Simulation summary

| Crystal | Symmetry | System | Theory | Remark | Result |
|---|---|---|---|---|---|
| sinoite (disilicon dinitride oxide) | - | Zn_Si center, charge state +1, total spin 3/2, approximate point group C1 | PBEsol on HSE06 geometries | not fully relaxed | total net spin on nitrogen atoms 2.51 electrons; total net spin on oxygen atoms 0.36 electrons; total net spin on silicon atoms 0.03 electrons; total net spin on zinc atoms 0.10 electrons |
| β-Si3N4 | P63/m | P on Si's site next to P on Si's site, charge +1, spin 1/2, about C1 symmetry | DD-PBE0 on HSE06 geometries | this charge is never the stable one | total net spin on nitrogen atoms 0.44 electrons; total net spin on phosphorus atoms 0.49 electrons; total net spin on silicon atoms 0.08 electrons |